r2SCAN+rVV10 run on K2Se4TlU [P2/m] finished: number of electrons in occupied 3p states per K atom = 6.0, occupied K 3p band center relative to the valence band maximum = -13.82 eV, number of electrons in occupied 6s states per Tl atom = 1.9, occupied Tl 6s band center relative to the valence band maximum = -4.01 eV, number of electrons in occupied 6p states per Tl atom = 1.1, number of electrons in occupied 6d states per U atom = 2.6
r2SCAN+rVV10 run on Tl3SmSb2Se6 [C2/m] finished: number of electrons in occupied 6s states per Tl atom = 1.9, occupied Tl 6s band center relative to the valence band maximum = -4.68 eV, number of electrons in occupied 6p states per Tl atom = 1.0, number of electrons in occupied 5d states per Sm atom = 1.8, number of electrons in occupied 5s states per Sb atom = 1.9, occupied Sb 5s band center relative to the valence band maximum = -8.15 eV
r2SCAN run on Na4ZnP6O18·6H2O [P-1] finished: number of electrons in occupied 3d states per Zn atom = 10, occupied Zn 3d band center relative to the valence band maximum = -3.13 eV, number of electrons in occupied 1s states per H atom = 0.4, occupied H 1s band center relative to the valence band maximum = -6.09 eV, number of electrons in occupied 3p states per P atom = 1.1, occupied P 3p band center relative to the valence band maximum = -5.48 eV
r2SCAN+U run on MgO10P2V2 [P21/c] finished: number of electrons in occupied 3d states per V atom = 3.0, occupied V 3d band center relative to the valence band maximum = -3.46 eV, number of electrons in occupied 3p states per P atom = 1.0, occupied P 3p band center relative to the valence band maximum = -6.33 eV, number of electrons in occupied 2p states per O atom = 5.0, occupied O 2p band center relative to the valence band maximum = -4.00 eV
r2SCAN run on As4Ni4V3 [Pm] finished: number of electrons in occupied 3d states per V atom = 4.0, centroid of the occupied V 3d PDOS (EF = 0) = -2.02 eV, number of electrons in occupied 3d states per Ni atom = 8.8, centroid of the occupied Ni 3d PDOS (EF = 0) = -2.54 eV, number of electrons in occupied 4s states per As atom = 1.6, centroid of the occupied As 4s PDOS (EF = 0) = -12.46 eV
r2SCAN run on Ag5O5Te [C2/m] finished: number of electrons in occupied 2p states per O atom = 5.0, centroid of the occupied O 2p PDOS (EF = 0) = -4.23 eV
r2SCAN run on AgPd6Sb [P4/mmm] finished: number of electrons in occupied 5p states per Sb atom = 3.0, centroid of the occupied Sb 5p PDOS (EF = 0) = -4.89 eV
r2SCAN run on LaRh4Sn6 [I-42m] finished: number of electrons in occupied 5d states per La atom = 2.1, centroid of the occupied La 5d PDOS (EF = 0) = -3.13 eV, number of electrons in occupied 4f states per La atom = 0.2, centroid of the occupied La 4f PDOS (EF = 0) = -2.13 eV, number of electrons in occupied 4d states per Rh atom = 8.5, centroid of the occupied Rh 4d PDOS (EF = 0) = -3.08 eV